{"formula": "bare β-Si3N4(0001)", "case": "surface Si atom (bonded to 3 N, and to F of the adsorbate; 0.2 Å below the adsorbate-free surface's top heavy atom; one of 3 alike) beside reacted NF3 (split into N (on N) and 3 × F (on Si)), coverage 0.67 per nm²", "xc": "r²SCAN+rVV10", "remark": "the surface is metastable, as it has a lower form; other products may be lower", "shortest bond length Si-N [Å]": 1.70, "longest bond length Si-N [Å]": 1.73, "bond length Si-F (to the adsorbate) [Å]": 1.57}